Calculated properties

We ran GGA-PBE on monoclinic lithium zirconium oxide (-1% biaxial strain in the (001) plane) and found that its maximum distance from Li to its first-shell neighbors is 2.401 angstrom and its out-of-plane strain normal to (001) is 0.397 %.
When monoclinic LiNbO₃ (lithium metaniobate) (C2/m) (+1% uniaxial strain along [010]) is calculated with GGA-PBEsol, the maximum distance from Li to its first-shell neighbors is 2.060 angstrom and the mean transverse strain ε_trans is -0.070 %.
When Li2P3 (C2/m) (at 4.5 GPa) is calculated with PBE+D3(BJ), the maximum distance from Li to its first-shell neighbors is 2.461 angstrom and the relative volume change is -8.242 %.
We ran GGA-PBE on CsLiH4SO5 (Cm) (+1.5% biaxial strain in the (001) plane) and found that its maximum distance from Li to its first-shell neighbors is 2.015 angstrom and its out-of-plane strain normal to (001) is -1.294 %.
We ran GGA-PBE on triclinic Li₂BiAsF₁₂ (P1̄) (-0.5% uniaxial strain along [001]) and found that its maximum distance from Li to its first-shell neighbors is 2.134 angstrom and its mean transverse strain ε_trans is 0.044 %.
When LiNb2O5 (Cmmm) (+0.75% uniaxial strain along [010]) is calculated with r2SCAN meta-GGA, the maximum distance from Li to its first-shell neighbors is 2.829 angstrom and the mean transverse strain ε_trans is -0.104 %.
When monoclinic LiSb₃O₈ (P2₁/c) (at 3 GPa) is calculated with GGA-PBEsol, the maximum distance from Li to its first-shell neighbors is 2.117 angstrom and the relative volume change is -2.001 %.
When Li5PS4Cl2 (Amm2) is calculated with r2SCAN meta-GGA, the maximum distance from Li to its first-shell neighbors is 2.707 angstrom.
When orthorhombic Li₆CoMnN₄ (I222) (+1.5% biaxial strain in the (001) plane) is calculated with GGA-PBEsol (remark: doubtful), the maximum distance from Li to its first-shell neighbors is 2.435 angstrom and the out-of-plane strain normal to (001) is -0.216 %.
We ran GGA-PBE on orthorhombic LiC (Immm) (-1.5% uniaxial strain along [001]) and found that its maximum distance from Li to its first-shell neighbors is 2.535 angstrom and its mean transverse strain ε_trans is 0.221 %.
When monoclinic LiBSe₂ (Cm) (at 5 GPa) is calculated with GGA-PBEsol, the maximum distance from Li to its first-shell neighbors is 2.514 angstrom and the relative volume change is -13.32 %.
We ran r2SCAN meta-GGA on orthorhombic Li₃TaO₄ (trilithium tantalate) (Pmn2₁) (+0.5% uniaxial strain along [001]) and found that its maximum distance from Li to its first-shell neighbors is 2.055 angstrom.